First-principles data

short-circuited TiN(111)/wz-Al0.67Sc0.33N(0001)/TiN(111) heterostructure with each electrode terminated by its Ti plane, 8 cation planes thick, ordered alloy with zigzag chains of the minority cation, rock-salt TiN strained to the film, abrupt single-domain model, Mo replacing the metal in the electrode's first plane at the top interface, P pointing away from the top interface by RPBE on r2SCAN+rVV10 geometries (remark: the same calculation in HSE06 missed its lab check; the electrode is strained by up to 5.6%; an electrode reconstructed) => Φn (P pointing away from the interface) 0.76 eV, Schottky barrier for electrons ΦBn (P toward the contact) 1.53 eV, EF − EV at the interface that the polarisation points away from 2.27 eV, p-type Schottky barrier with polarisation pointing towards the interface 1.49 eV
perovskite SrZrO3 with 2 Na for Sr and 1 O vacancy in 8 formula units, lowest arrangement found, stress-free, space group Pm, pseudocubic axes a ≤ b ≤ c, single domain at 0 K and fixed strain by PBEsol (remark: not checked against measurements; the cell is polar, so this may be a frozen ferroelectric's response) => secant permittivity along c between ±1 MV/cm 37.7, change in c-axis polarization from 0 to 1 MV/cm 3.25 μC/cm2, dielectric energy density at an applied field of 1 MV/cm in the c direction 1.62 J/cm³
wurtzite gallium nitride, fluorine–scandium defect pair (F_i–Sc_Ga), total magnetic moment 1 μB for q = 0 and 0 μB for q = -1 by HISS (remark: one charge is never the lowest (negative U); such values missed their lab check) => vertical emission energy for radiative electron capture at charge state 0 1.01 eV, vertical excitation energy from the VBM to the defect level, initial charge state 0 3.04 eV
Al [Fm-3m], randomly placed Re atoms on Al sites, 2.9 per 100 lattice sites, atoms at rest, averaged over directions by LDA + Kubo-Greenwood on PBEsol geometries => residual electrical resistivity 19.0 μΩ-cm, specific residual resistivity of the defects ρ0/c 6.6 μΩ cm per % of sites